Computed values

* hexagonal WSi2 [P6222, #180], lanthanum replacing tungsten, on 1 of 9 sublattice sites: MS-B86bl calculated HOMO-LUMO energy gap ΔE_HL 0.000 eV
* laitakarite (Bi4Se3) [R-3m]: HSE06+D3(BJ) calculated HOMO-LUMO energy gap ΔE_HL 0.027 eV
* GeSi13 [P1], neutral Si vacancy (site 3 of 7), 42-atom cell: PBEsol calculated HOMO-LUMO energy gap ΔE_HL 0.000 eV
* SnPt3S4Se4 [P3m1, #156], neutral selenium-site vacancy (site 2 of 4), 36 atoms/cell: sX-LDA calculated HOMO-LUMO energy gap ΔE_HL 0.140 eV
* Pb3Sn2S4Se [Imm2]: PBEsol calculated HOMO-LUMO energy gap ΔE_HL 0.000 eV
* Tl3FeCl5 [Fmmm, #69]: HSE06 calculated HOMO-LUMO energy gap ΔE_HL 3.160 eV, maximum local spin moment 3.581 μ_B
* AgNCO [Cmcm], Cr substituting for Ag, 12.5% Cr: DD-r2SCANH calculated HOMO-LUMO energy gap ΔE_HL 0.968 eV, total spin moment per cell 5 μ_B, maximum local spin moment 3.796 μ_B
* RaCd2P2 [P-3m1, #164], germanium replacing phosphorus, on 1 of 12 sublattice sites: HSE06 calculated HOMO-LUMO energy gap ΔE_HL 0.000 eV